Calculated properties

- hexagonal Sr6Ca6SnSi5 (strontium calcium tin silicide) (space group P-6), +0.75% biaxial strain in the (0001) plane: r²SCAN volume 32 Å³ per atom
- rhombohedral SrGe2P2 (space group R-3m), +1.5% uniaxial strain along [0001]: r²SCAN+rVV10 volume 22 Å³ per atom
- B3 aluminum arsenide, -2% biaxial strain in the (001) plane: AM05 calculated band gap 1.2 eV; vs measured: unstrained AlAs (cubic, F-43m): band gap = 2.16 eV (indirect)
- triclinic C4H5N3O2 (space group P1), -1.5% uniaxial strain along [100]: HSE06+D3 calculated band gap 3.4 eV